With vdW-DF-cx, we obtain for Li2BiSbO6 [R3] a G_Hill of 34.15 GPa, a Hill-averaged Young's modulus of 88.53 GPa, a highest Gamma-point phonon wavenumber of the calculated cell of 572.5 cm^-1, a formation energy referenced to the R-3 phases of LiBiO3 and LiSbO3 of 2.173 meV per atom, a Poisson's ratio from the Hill-averaged bulk and shear moduli of 0.296 and a longitudinal wave speed cL in a polycrystal of 4.444 km/s. Calculations on Al2SbAs [P-4m2] with MACE-MPA-0 (machine-learned potential) yield a G_Hill of 28.29 GPa, a Hill-averaged Young's modulus of 73.38 GPa, a formation energy referenced to the F-43m phases of AlAs and AlSb of 35.15 meV per atom, a Poisson's ratio from the Hill-averaged bulk and shear moduli of 0.297, a longitudinal wave speed cL in a polycrystal of 4.982 km/s and a S-wave velocity of the polycrystalline material of 2.677 km/s. Calculations on LaY3O4I4 [I4mm] with PBE+D3(BJ) yield a G_Hill of 24.03 GPa, a Hill-averaged Young's modulus of 58.60 GPa, a highest Gamma-point phonon wavenumber of the calculated cell of 562.5 cm^-1, a formation energy referenced to the P4/nmm phases of LaOI and YOI of 10.99 meV per atom and a Poisson's ratio from the Hill-averaged bulk and shear moduli of 0.219. With PET-OMat-S (machine-learned potential), we obtain for MnSnO3 [R3c] (remark: not the ground state) a G_Hill of 70.02 GPa, a Hill-averaged Young's modulus of 182.0 GPa, a second-order elastic constant C11 of 265.8 GPa, a second-order elastic constant C12 of 122.2 GPa, a second-order elastic constant C13 of 101.5 GPa and a second-order elastic constant C33 of 200.9 GPa. Calculations on ordered Sn0.5Ge0.25Si0.25 [R3m] with PET-MAD-S 1.6 (machine-learned potential) yield a G_Hill of 27.01 GPa, a Hill-averaged Young's modulus of 69.42 GPa, a second-order elastic constant C11 of 95.42 GPa, a second-order elastic constant C12 of 37.50 GPa, a second-order elastic constant C13 of 29.69 GPa and a second-order elastic constant C33 of 100.5 GPa. With r²SCAN, we obtain for CsRbCd2Br6 [Fm-3m] a G_Hill of 13.84 GPa, a Hill-averaged Young's modulus of 35.90 GPa, a Poisson's ratio from the Hill-averaged bulk and shear moduli of 0.297, a longitudinal wave speed cL in a polycrystal of 3.252 km/s, a S-wave velocity of the polycrystalline material of 1.747 km/s and a θD^el of 179.6 K. Calculations on W2NbC3 [Cm] with SevenNet-l3i5 (machine-learned potential) yield a G_Hill of 168.8 GPa, a Hill-averaged Young's modulus of 426.8 GPa, a highest Gamma-point phonon wavenumber of the calculated cell of 689.1 cm^-1, a Poisson's ratio from the Hill-averaged bulk and shear moduli of 0.264, a longitudinal wave speed cL in a polycrystal of 6.435 km/s and a S-wave velocity of the polycrystalline material of 3.644 km/s. With PET-OMAD-S (machine-learned potential), we obtain for Pb6Te2SSe3 [Cm] a G_Hill of 17.10 GPa, a Hill-averaged Young's modulus of 44.63 GPa, a highest Gamma-point phonon wavenumber of the calculated cell of 176.4 cm^-1, a formation energy referenced to the Cm phases of Pb2SSe and Pb2TeSe of 11.76 meV per atom, a Poisson's ratio from the Hill-averaged bulk and shear moduli of 0.305 and a longitudinal wave speed cL in a polycrystal of 2.743 km/s. With MACE-MPA-0 (machine-learned potential), we obtain for Ru3IrO8 [P2/m] a G_Hill of 77.41 GPa and a Hill-averaged Young's modulus of 209.5 GPa. Calculations on zinc-blende SiGe [F-43m] with GFN1-xTB (tight binding) yield a G_Hill of 39.03 GPa, a Hill-averaged Young's modulus of 100.0 GPa, a second-order elastic constant C11 of 114.2 GPa, a second-order elastic constant C12 of 57.34 GPa, a second-order elastic constant C44 of 48.25 GPa and a Poisson's ratio from the Hill-averaged bulk and shear moduli of 0.281. With MACE-MPA-0 (machine-learned potential), we obtain for SnGe5Se2Te4 [Cm] a G_Hill of 12.81 GPa, a Hill-averaged Young's modulus of 33.30 GPa and a Poisson's ratio from the Hill-averaged bulk and shear moduli of 0.300. With PET-OMat-S+D3(BJ) (machine-learned potential), we obtain for Cd3HgSeTe3 [Cm] a G_Hill of 12.22 GPa, a Hill-averaged Young's modulus of 33.32 GPa, a highest Gamma-point phonon wavenumber of the calculated cell of 169.0 cm^-1, a formation energy referenced to the Cm phases of Cd4SeTe3 and Hg4SeTe3 of 2.511 meV per atom, a Poisson's ratio from the Hill-averaged bulk and shear moduli of 0.363 and a longitudinal wave speed cL in a polycrystal of 3.019 km/s.